* BaMgPdZn (R3m), neutral Ba-site vacancy, 32-atom supercell, elemental reference states: DFT-HSE06 (remark: doubtful: it includes the strain energy of another functional's geometry) defect formation energy 2.25 eV
* Cs2InCl5 (I4mm), neutral Cl vacancy (1-fold site), 32-atom cell, from the pure elements: DFT-PBEsol defect formation energy 2.68 eV
* ordered Cd0.25Zn0.75S0.75Se0.25 (P3m1), neutral Cd-site vacancy, 32-atom supercell, elemental reference states: DFT (LDA) (remark: doubtful: it includes the strain energy of another functional's geometry) defect formation energy 3.84 eV
* Sc2AsSe (P4/mmm), neutral As vacancy, 32-atom cell, from the pure elements: SevenNet-0 (machine-learned potential) defect formation energy 3.30 eV
* Sr11Ca (P4/mmm), neutral Sr self-interstitial, 24-atom cell, Sr-rich growth conditions: SevenNet-l3i5 (machine-learned potential) defect formation energy 2.08 eV
* Cd5ZnS5Te (P3m1), neutral Zn self-interstitial, 36-atom supercell, elemental reference states: MACE-MPA-0 (machine-learned potential) defect formation energy 1.03 eV
* HfTa2Nb5N8 (P1), neutral N vacancy (site 7 of 8), 32-atom cell, from the pure elements: DFT-r2SCAN defect formation energy 3.29 eV
* Sr2Ir2GaSi (P4mm), neutral Ir-site vacancy, 24-atom supercell, elemental reference states: PET-MAD-S 1.6 (machine-learned potential) defect formation energy 1.75 eV
* LaNi2Al3 (P6/mmm), neutral La-site vacancy, 36-atom supercell, elemental reference states: rev-vdW-DF2 (remark: doubtful: it includes the strain energy of another functional's geometry) defect formation energy 4.60 eV
* Ta3AlB8 (P6/mmm), neutral O interstitial, 48-atom supercell, elemental reference states: DFT-HSE06 (remark: doubtful: it includes the strain energy of another functional's geometry) defect formation energy -0.44 eV
* Ir5Ge7 (I4mm), neutral Ge-site vacancy (5-fold site), 36-atom cell, Ge-rich growth conditions: SG4 (remark: doubtful: it includes the strain energy of another functional's geometry) defect formation energy 2.98 eV
* WSe2 (P-6m2), neutral W-site vacancy (site 1 of 3), 36-atom cell, Se-rich growth conditions: rVV10 (remark: doubtful) defect formation energy 2.69 eV